Compound  System  Functional  Remark  Ir 4f7/2 core-electron binding energy (CEBE) from E_F on a scale anchored to one measured line [eV]  E_B(Ir 4f7/2) − E_B(substrate Ir 4f7/2) [eV]
Ir(111) with one fcc-bound O atom per four top-layer Ir atoms (2×2 periodicity)  surface Ir atom (bonded to 9 Ir, and to S of the adsorbate; 1.1 Å below the adsorbate-free surface's top heavy atom) beside intact adsorbed EtSH, at a coverage of 0.98/nm²  RPBE ΔSCF on r2SCAN+rVV10 geometries  its lab check passed, but had no case like this  60.52  -0.29